Calculated properties

Formula  Space group  Case  Method  Remark  Result
wurtzite HgTe  P63mc  temperature: 300  Boltzmann equation in r²SCAN+rVV10  -  mean width of the phonons, as a share of their frequency, at 300 K by the Boltzmann equation in r2SCAN 14.07 %
Mo3Al4Mn2BeMgO16  P3m1, trigonal  temperature: 300, mass of: Al, mass: 69.7  Boltzmann equation in r²SCAN, with Al's mass set to 69.7  without scattering by spins  mean lattice thermal conductivity at 300 K by the Boltzmann equation in r2SCAN, with one element's mass changed 13.02 W/(m K); lattice thermal conductivity in its best direction at 300 K by the Boltzmann equation in r2SCAN, with one element's mass changed 14.37 W/(m K); lattice thermal conductivity in its worst direction at 300 K by the Boltzmann equation in r2SCAN, with one element's mass changed 10.33 W/(m K); ratio of the best direction's lattice thermal conductivity to the worst's at 300 K by the Boltzmann equation in r2SCAN, with one element's mass changed 1.39; mean lattice thermal conductivity with one isotope of each element at 300 K by the Boltzmann equation in r2SCAN, with one element's mass changed 13.15 W/(m K); lattice thermal conductivity along a at 300 K by the Boltzmann equation in r2SCAN, with one element's mass changed 14.37 W/(m K)
Sr2CaTi3Pd6Sb6  P-3m1  (11-20) surface  r²SCAN  -  surface energy 1.0 J/m2
cristobalite-type BAsO4  -  (100) surface plane  r²SCAN  -  ionization energy 9.0 eV